Calculated properties

Formula	Symmetry	System	Functional	Result
Cd$_3$Se$_2$Te	P3m1, no. 156	under biaxial strain of +3% in the (0001) plane, other dimensions fixed	r²SCAN	E(ε) − E(0) 17.23 meV/atom; mean in-plane stress σ$_∥$ (positive = tensile) 2.788 GPa
3C-SiC	-	under biaxial strain of +3% in the (111) plane	MEAM (force field)	E(ε) − E(0) 25.31 meV/atom; mean in-plane stress σ$_∥$ (positive = tensile) 12.62 GPa
AuAlS2	P2/c	+2.25% uniaxial strain along [001], other dimensions held	PBEsol	E(ε) − E(0) 3.681 meV/atom; uniaxial stress (tension positive) 2.776 GPa
W$_2$RuNi	Pmm2, no. 25	uniaxial [001] strain of -1%	PET-OMat-S (machine-learned potential)	E(ε) − E(0) 1.301 meV/atom; uniaxial stress (tension positive) -2.793 GPa
In3AlAs2Sb2	Pmm2	+1% uniaxial strain along [010]	PBEsol	E(ε) − E(0) 0.632 meV/atom; uniaxial stress (tension positive) 0.677 GPa
InN	-	[1$\bar{1}$00]–[0001] shear strain: +3%	GFN1-xTB (tight binding)	E(ε) − E(0) 1.122 meV/atom; τ 0.687 GPa
Co$_2$Al$_2$Si	P$\bar{3}$m1, no. 164	+2% uniaxial deformation along [0001], cell otherwise fixed	MACE-MPA-0 (machine-learned potential)	E(ε) − E(0) 5.078 meV/atom; uniaxial stress (tension positive) 6.067 GPa
SiN$_2$	Pa$\bar{3}$, no. 205	uniaxial [111] strain of -2%	GFN1-xTB (tight binding)	E(ε) − E(0) 6.168 meV/atom; uniaxial stress (tension positive) -12.89 GPa
Mg3CdTe4	P-43m	-1.5% uniaxial strain along [111]	r²SCAN	E(ε) − E(0) 1.227 meV/atom; uniaxial stress (tension positive) -0.735 GPa
HfSb$_2$	P4/nmm, no. 129	[110]–[001] shear strain: +6.75%	PET-OMAD-S (machine-learned potential)	E(ε) − E(0) 14.61 meV/atom; τ 2.841 GPa
Sn$_2$PbGeSe$_2$Te$_2$	Pm, no. 6	under biaxial strain of +1.6% in the (001) plane	rVV10	E(ε) − E(0) 3.268 meV/atom; mean in-plane stress σ$_∥$ (positive = tensile) 1.004 GPa
BaMgAsBr	P4/nmm, no. 129	under biaxial strain of +2% in the (110) plane	r²SCAN	E(ε) − E(0) 5.107 meV/atom; mean in-plane stress σ$_∥$ (positive = tensile) 1.341 GPa
wurtzite InAs	P6$_3$mc, no. 186	under biaxial strain of -1.5% in the (0001) plane	LDA	E(ε) − E(0) 5.087 meV/atom; mean in-plane stress σ$_∥$ (positive = tensile) -1.995 GPa
Rb$_2$CsKAg$_4$S$_4$	C2/m, no. 12	under biaxial strain of +1% in the (100) plane	PBEsol	E(ε) − E(0) 1.873 meV/atom; mean in-plane stress σ$_∥$ (positive = tensile) 1.117 GPa
BeCd3S4	P-43m	-0.5% biaxial strain in the (001) plane	PBEsol	E(ε) − E(0) 0.307 meV/atom; mean in-plane stress σ$_∥$ (positive = tensile) -0.354 GPa
InGaB$_2$N$_4$	I$\bar{4}$2m, no. 121	under biaxial strain of -0.8% in the (110) plane	r²SCAN	E(ε) − E(0) 2.267 meV/atom; mean in-plane stress σ$_∥$ (positive = tensile) -4.590 GPa